With r²SCAN + SOC, we obtain for electrons in the conduction band of CsSb2F7 (C2/c) a Seebeck coefficient at 600 K (doping 1e+18 per cm³) of -649 μV/K, a Seebeck coefficient at 600 K (doping 1e+19 per cm³) of -451 μV/K, a Seebeck coefficient at 600 K (doping 1e+20 per cm³) of -255 μV/K and a Seebeck coefficient at 600 K (doping 1e+21 per cm³) of -75 μV/K.
With r²SCAN + SOC, we obtain for hole carriers in hafnium(IV) sulfide (P6_3/mmc) (remark: The undoped crystal's own electrons and holes change the coefficient by 10 μV/K or more up to 10¹⁸ per cm³ at 900 K, and the second set's often at heavier doping and lower temperature too. Those values hang on the gap, and on giving electrons and holes the same relaxation time. r2SCAN usually makes a gap too narrow. HSE06 gives these bands a gap of 1.82 eV) a Seebeck coefficient at 600 K (doping 1e+18 per cm³) of 699 μV/K, a Seebeck coefficient at 600 K (doping 1e+19 per cm³) of 501 μV/K, a Seebeck coefficient at 600 K (doping 1e+20 per cm³) of 303 μV/K and a Seebeck coefficient at 600 K (doping 1e+21 per cm³) of 115 μV/K.
With r²SCAN + SOC, we obtain for electrons in the conduction band of SnNS (P2_1/c) a Seebeck coefficient at 600 K (doping 1e+18 per cm³) of -605 μV/K, a Seebeck coefficient at 600 K (doping 1e+19 per cm³) of -408 μV/K, a Seebeck coefficient at 600 K (doping 1e+20 per cm³) of -220 μV/K and a Seebeck coefficient at 600 K (doping 1e+21 per cm³) of -89 μV/K.
Calculations on holes in Li2B6O9F2 (Cc) with HSE06 + SOC (remark: The holes are so heavy that they may hop rather than move in bands, which the calculation assumes) yield a Seebeck coefficient at 600 K (doping 1e+18 per cm³) of 769 μV/K, a Seebeck coefficient at 600 K (doping 1e+19 per cm³) of 571 μV/K, a Seebeck coefficient at 600 K (doping 1e+20 per cm³) of 372 μV/K and a Seebeck coefficient at 600 K (doping 1e+21 per cm³) of 170 μV/K.
With r²SCAN + SOC, we obtain for hole carriers in CdSrGe (Pnma) (remark: The undoped crystal's own electrons and holes change the coefficient by 10 μV/K or more up to 10²⁰ per cm³ at 300 K, up to 10²⁰ at 600 K and up to 10²¹ at 900 K, and the second set's often at heavier doping and lower temperature too. Those values, of which some even have their sign reversed, hang on the overlap, and on giving electrons and holes the same relaxation time. r2SCAN can close a real gap. HSE06 gives these bands no gap) a Seebeck coefficient at 600 K (doping 1e+18 per cm³) of -30 μV/K, a Seebeck coefficient at 600 K (doping 1e+19 per cm³) of -29 μV/K, a Seebeck coefficient at 600 K (doping 1e+20 per cm³) of -9 μV/K and a Seebeck coefficient at 600 K (doping 1e+21 per cm³) of 41 μV/K.
With HSE06 + SOC, we obtain for electrons in ZrCoP (Pnma) a Seebeck coefficient at 600 K (doping 1e+18 per cm³) of -25 μV/K, a Seebeck coefficient at 600 K (doping 1e+19 per cm³) of -26 μV/K, a Seebeck coefficient at 600 K (doping 1e+20 per cm³) of -33 μV/K and a Seebeck coefficient at 600 K (doping 1e+21 per cm³) of -47 μV/K.
With r²SCAN + SOC, we obtain for electrons in Sr3MoO6 (C2/m) a Seebeck coefficient at 600 K (doping 1e+18 per cm³) of -678 μV/K, a Seebeck coefficient at 600 K (doping 1e+19 per cm³) of -481 μV/K, a Seebeck coefficient at 600 K (doping 1e+20 per cm³) of -292 μV/K and a Seebeck coefficient at 600 K (doping 1e+21 per cm³) of -139 μV/K.
With HSE06 + SOC, we obtain for electrons in the conduction band of SnB2S4 (Cccm) a Seebeck coefficient at 600 K (doping 1e+18 per cm³) of -677 μV/K, a Seebeck coefficient at 600 K (doping 1e+19 per cm³) of -480 μV/K, a Seebeck coefficient at 600 K (doping 1e+20 per cm³) of -288 μV/K and a Seebeck coefficient at 600 K (doping 1e+21 per cm³) of -122 μV/K.
With r²SCAN + SOC, we obtain for hole carriers in In2ZnGeN4 (I-42m) (remark: The undoped crystal's own electrons and holes change the coefficient by 10 μV/K or more up to 10¹⁹ per cm³ at 900 K, and the second set's often at heavier doping and lower temperature too. Those values hang on the gap, and on giving electrons and holes the same relaxation time. r2SCAN usually makes a gap too narrow. HSE06 gives these bands a gap of 1.54 eV) a Seebeck coefficient at 600 K (doping 1e+18 per cm³) of 743 μV/K, a Seebeck coefficient at 600 K (doping 1e+19 per cm³) of 550 μV/K, a Seebeck coefficient at 600 K (doping 1e+20 per cm³) of 355 μV/K and a Seebeck coefficient at 600 K (doping 1e+21 per cm³) of 179 μV/K.
With HSE06 + SOC, we obtain for electrons in the conduction band of MoVAlO7 (Pnma) a Seebeck coefficient at 600 K (doping 1e+18 per cm³) of -746 μV/K, a Seebeck coefficient at 600 K (doping 1e+19 per cm³) of -548 μV/K, a Seebeck coefficient at 600 K (doping 1e+20 per cm³) of -348 μV/K and a Seebeck coefficient at 600 K (doping 1e+21 per cm³) of -140 μV/K.
Calculations on electrons in Cs2PtI6 (Fm-3m) with r²SCAN + SOC (remark: The undoped crystal's own electrons and holes change the coefficient by 10 μV/K or more up to 10¹⁸ per cm³ at 600 K and up to 10¹⁹ at 900 K, and the second set's often at heavier doping and lower temperature too. Those values hang on the gap, and on giving electrons and holes the same relaxation time. r2SCAN usually makes a gap too narrow. HSE06 gives these bands a gap of 1.04 eV) yield a Seebeck coefficient at 600 K (doping 1e+18 per cm³) of -402 μV/K, a Seebeck coefficient at 600 K (doping 1e+19 per cm³) of -357 μV/K, a Seebeck coefficient at 600 K (doping 1e+20 per cm³) of -175 μV/K and a Seebeck coefficient at 600 K (doping 1e+21 per cm³) of -46 μV/K.
With r²SCAN + SOC, we obtain for hole carriers in Sb2TeS2 (R-3m) (remark: The undoped crystal's own electrons and holes change the coefficient by 10 μV/K or more up to 10¹⁸ per cm³ at 600 K and up to 10¹⁹ at 900 K, and the second set's often at heavier doping and lower temperature too. Those values, of which some even have their sign reversed, hang on the gap, and on giving electrons and holes the same relaxation time. r2SCAN usually makes a gap too narrow. HSE06 gives these bands a gap of 1.08 eV) a Seebeck coefficient at 600 K (doping 1e+18 per cm³) of 701 μV/K, a Seebeck coefficient at 600 K (doping 1e+19 per cm³) of 515 μV/K, a Seebeck coefficient at 600 K (doping 1e+20 per cm³) of 320 μV/K and a Seebeck coefficient at 600 K (doping 1e+21 per cm³) of 148 μV/K.